| Formula | Space group | Method | Result |
|---|---|---|---|
| triclinic La3Bi13Ti12O48 | P1, #1 | r2SCAN meta-GGA | atomic volume 13 A^3/atom |
| rhombohedral Li16Nb2ON8 | R-3, #148 | r2SCAN meta-GGA | shear modulus of elasticity 67.2 GPa; Young modulus 160 GPa; Poisson's ratio 0.19; density 2.74 g/cc; bulk modulus of elasticity 86.5 GPa; universal anisotropic index 0.58 |